HSE12s gives Ba4CuAuAs2 (#123) a computed smallest direct gap of 0.998 eV. HSE12 predicts that Hg3SSe2 (#156) has a computed band gap of 0.2 eV. r2SCAN+D3(BJ) predicts that Sn2PtS3Se3 (P3m1) (at 1.5 GPa) has a computed smallest direct gap of 1.478 eV. MACE-MPA-0 (machine-learned potential) gives NaAgMnH6 (#216) a lowest optical phonon at the zone centre (negative if imaginary) of -563.6 cm⁻¹.